Simulation summary

At the N12 level, the (010) surface of AuCuNi3Sn2 (Cm) (9.8 Å film) (remark: doubtful: it includes the strain energy of another functional's geometry) shows a surface energy γ of 1.16 J m⁻².
According to LDA, Sc$_\text{Pt}$ in moncheite (PtTe$_2$) (substitution level 1/9) has an electronic DOS in a window of about ±0.4 eV centered on the Fermi energy of 0.390 states/eV per atom.
According to HSE06, the (101) Nb$_5$Te$_4$ surface (I4/m) (3.4 Å thick layer) has a calculated band-gap energy of 0.00 eV.
According to PBEsol, the (110) CoGaMnRu surface (F$\bar{4}$3m) (4.1 Å thick layer) has an E$_{vac}$ − E$_F$ of 4.72 eV.
At the r2SCAN+SOC level, In$_\text{Au}$ in L12 AuCu$_3$ (substitution level 1/8) shows an electronic DOS in a window of about ±0.4 eV centered on the Fermi energy of 0.299 states/eV per atom.
According to WC, the (001) AlCsSe$_2$ surface (C2/c) (22.2 Å thick layer) has an E$_{vac}$ − E$_{VBM}$ of 5.02 eV.
According to HSE06, the (001) O$_3$PTl surface (P2$_1$/c) (18.1 Å thick layer) has a surface energy γ of 0.13 J m⁻².
According to PBEsol, As$_2$Co$_2$CuO$_8$ (P$\bar{1}$) has an elastic-constant Debye temperature T$_D$ of 384.8 K.